Relaxed structures from a DFT study of the gas-phase abstraction Ru(MeCp)2 + H → Ru(cyclo[C(CH2)CHCHCHCH])(MeCp) + H2

They can include metastable forms and fragments. Learned potentials proposed many of the starting structures.

The reactants' complex (12 C, 15 H and 1 Ru atoms, doublet), relaxed in ωB97X-D3(BJ):
28
pbc="F F F"
Ru -0.421 -0.196 -0.097
C 1.839 1.691 -1.561
H 2.36 1.902 -0.615
H 2.335 0.834 -2.039
H 1.961 2.567 -2.219
C 0.387 1.4 -1.317
C -0.462 0.57 -2.123
H -0.146 0.01 -3.003
C -1.786 0.609 -1.579
H -2.657 0.086 -1.972
C -1.765 1.468 -0.435
H -2.618 1.715 0.197
C -0.428 1.957 -0.275
H -0.083 2.64 0.501
C 0.891 0.119 2.901
H 1.252 -0.458 3.769
H 0.09 0.789 3.248
H 1.722 0.741 2.537
C 0.392 -0.794 1.819
C -0.941 -1.308 1.687
H -1.777 -1.071 2.344
C -0.979 -2.188 0.558
H -1.85 -2.738 0.203
C 0.332 -2.226 -0.014
H 0.636 -2.81 -0.882
C 1.176 -1.369 0.764
H 2.237 -1.185 0.592
H -1.696 -2.754 -2.988
